SrMgPd6 in P4/mmm, no. 123
functional: LDA
volume: 16.0 Å³/atom

PbSe2 in I4/mcm, no. 140, P = 0.5 GPa
functional: LAK
calculated band-gap energy: 0.41 eV

HfZr4Ag in P4/mmm, no. 123
functional: HSE06
elastic modulus C33: 134.1 GPa
elastic modulus C44: 68.41 GPa
νH: 0.293
longitudinal sound velocity vl (polycrystalline): 4.441 km/s
transverse elastic wave velocity in the polycrystal: 2.401 km/s
elastic-constant Debye temperature TD: 283.7 K

Na3CrH6 in R-3, no. 148
functional: B3PW91
calculated band-gap energy: 5.04 eV

In2GaAlSb4 in Amm2
functional: PET-OMAD-S (machine-learned potential)
volume: 31.6 Å³/atom

TaZrC in P31m, no. 157, fixed TaNbC cell
functional: PBEsol
near-Fermi-level density of states (DOS, window half-width ≈ 0.2 eV): 0.618 states/eV per atom

Cs2AgCl7 in I4/mmm, no. 139, +2.4% axial strain in the [001] direction
functional: PBEsol
remark: without LO-TO splitting
ω_max(Γ): 356 cm⁻¹

ordered Ba0.5Sr0.5SnN2 in I-4, no. 82, +0.5% axial strain in the [110] direction
functional: PBEsol
volume: 17.5 Å³/atom

ordered MgS0.2Se0.8 in Immm, no. 71
functional: r²SCAN+D4
orientationally averaged electronic relative permittivity εr,∞: 5.584
long-wavelength refractive index n∞ averaged over polarisation directions: 2.363

CaCo2SiSn in I4mm, no. 107
functional: r²SCAN+rVV10
near-Fermi-level density of states (DOS, window half-width ≈ 0.2 eV): 0.370 states/eV per atom

RbOsF6 in R-3m, no. 166
functional: HSE06
ρ_calc: 4.579 g cm⁻³
mean nearest-neighbor separation: 2.024 Å
cell length a: 7.875 Å
cell length c: 7.893 Å
avg. NN distance at the Os site (6 neighbors): 1.879 Å

K2HgTe2 in I4/mmm
functional: r2SCAN
formation enthalpy: -0.86 eV per atom